Simulation summary

At the r²SCAN+rVV10 level, a neutral Ga vacancy in GaSiTe in R-3m (Ga-rich) shows a defect formation enthalpy ΔH<sub>f</sub> of 2.0 eV.
At the r2SCAN level, Hf<sub>3</sub>ZrO in No. 148 shows a cell volume per atom of 18 Å³/atom.
According to r2SCAN, HfCoGa in P-62m (remark: the magnetic order is undecided) has a highest magnetic moment on any atom of 0.90 μ_B, a saturation magnetisation μ_0M_s of 0.07 T and a magnitude of the spin polarization at the Fermi level of 0.00 %.
At the the study of a defect (r²SCAN, against HSE06's band edges) level, magnesium at an interstitial site in ν-DyBO<sub>3</sub> shows an E<sub>form</sub> (mid-gap Fermi level, growth conditions favoring the defect) of 1.39 eV and an interstitial formation energy at mid-gap (elemental reference) of 0.10 eV.
At the r2SCAN level, La9Co2Sn3 in P-3m1 shows a bulk modulus B<sub>0</sub> of 42 GPa.
According to r2SCAN, the (20-3) Ba<sub>15</sub>SrO<sub>4</sub>F<sub>24</sub> surface in No. 8 has a surface energy of 0.4 J m-2.
At the r²SCAN+rVV10 level, the (011) K<sub>2</sub>Te<sub>3</sub> surface in No. 62 shows a surface energy of 0.2 J m-2.
According to r2SCAN, Sc<sub>5</sub>Rh<sub>2</sub> in No. 15 has a net spin moment of 0.0 μ_B/atom.